| Crystal | Case | Functional | Remark | Electron affinity (EA) [eV] |
|---|---|---|---|---|
| WMoSe$_4$ | sheet, lattice fixed to that of WMoS$_4$ | GGA-PBE | - | 3.71 |
| InS (indium monosulfide) | sheet, in-plane uniaxial ε = -0.8%, ⊥ shortest lattice translation | PBEsol+D3(BJ) | - | 4.58 |
| SnGeSb$_4$Te$_8$ | sheet, ε$_{biax}$ = +4% in plane | GGA-PBEsol | - | 4.78 |
| ZrSn$_3$S$_4$Se$_4$ | sheet | revPBE | doubtful | 5.65 |
| GeBi$_2$Se$_2$Te$_2$ | sheet | rev-vdW-DF2 | doubtful | 5.22 |
| Pb2Sn2I7Br | sheet, +4% biaxial strain in its plane | LDA | doubtful | 4.69 |
| SnSb$_2$Te$_4$ | sheet | r²SCAN | - | 4.19 |
| WMoS$_4$ | sheet | GGA-PBEsol | - | 4.05 |